DFT results

At the DFT (PBEsol) level, ordered MgS0.75Te0.25 [R3m, no. 160] shows an electron effective mass m* of 0.23 mₑ. According to PET-OMAD-S (machine-learned potential), ordered Cd0.25Zn0.75S0.75Se0.25 [P3m1, no. 156] has an elastic stiffness c44 of 22.58 GPa, a polycrystalline Poisson's ratio ν (Hill average) of 0.326, a longitudinal sound velocity v_l (polycrystalline) of 4.674 km/s, a shear sound speed (polycrystalline) of 2.376 km/s and a Debye temperature Θ_D from the average sound velocity of 285.9 K.